compound & symmetry & case & method & remark & result \\
\hline
K3P & P63/mmc & +2.4% biaxial strain in the (0001) plane & vdW-DF-cx & - & strain-induced change in total energy 4.805 meV atom⁻¹; mean biaxial stress (tension positive) 0.889 GPa \\
hexagonal PbAuZr & P$\bar{6}$m2, no. 187 & - & DFT-r2SCAN & - & highest phonon frequency at q = 0 for the cell used in the calculation 149.8 cm^-1 \\
Mo2Sn3Sb & Fmm2 & - & rSCAN & - & DOS within ~0.2 eV of E$_{F}$ 0.464 states/eV per atom \\
monoclinic HgK$_{2}$SiS$_{2}$Se$_{2}$ & C2, no. 5 & - & PET-OMAD-S+D3(BJ) (machine-learned potential) & - & Voigt–Reuss–Hill shear modulus 17.39 GPa; Hill-averaged Young's modulus 45.00 GPa; ν$_{H}$ 0.294; longitudinal sound speed in the polycrystalline material 3.600 km/s; polycrystalline transverse sound velocity 1.945 km/s; θ$_{D}$ from elastic constants 224.4 K \\
monoclinic Ag$_{4}$CaBaS$_{4}$ & C2/m, no. 12 & - & SOGGA & doubtful: it includes the strain energy of another functional's geometry & enthalpy of mixing ΔH$_{mix}$ from the P$\bar{3}$m1 end members CaAg$_{2}$S$_{2}$ and BaAg$_{2}$S$_{2}$ 20.86 meV atom⁻¹ \\
orthorhombic GaLuCaSi & Amm2, no. 38 & - & DFT-HSE06 & - & theoretical band-gap energy 0.00 eV \\
hexagonal CoIrV & P6$_{3}$/mmc, no. 194 & -1.5% biaxial strain in the (0001) plane & DFT (LDA) & - & DOS within ~0.2 eV of E$_{F}$ 0.724 states/eV per atom; strain-induced change in total energy 12.86 meV atom⁻¹; mean biaxial stress (tension positive) -11.19 GPa \\
orthorhombic strontium metaborate & Cccm, no. 66 & on the lattice of CaB2O4 & DFT-PBEsol & - & ε(0) 6.8 \\